Simulation summary

With VASP (PBEsol with hybrid band edges), we obtain for (Mg, O)-codoped GaN (10^15.7 and 10^18.5 cm⁻³, respectively) grown at 900 °C with anion share 1 under a hydrogen partial pressure of 10^0 bar and post-annealed at 850 °C (remark: hydrogen from H2 or its compound with the anion, whichever gives it the lower chemical potential) an acceptor level EA of 0.529 eV.
With r²SCAN, we obtain for Ba3TiO5 (space group P63mc) a ΔHf of -3.16 eV per atom.
Calculations on YNi2P2 (space group P4/nmm) with PBEsol yield a volume of 13.9 Å^3/atom.
With r²SCAN, we obtain for LaRhSi3 (space group I4mm) a ρ of 6.01 g/cc, an E_compound − E_competing phases of -58 meV atom⁻¹, a cohesive energy of 5.54 eV per atom and a density of states at the Fermi energy of 0.36 per eV per atom.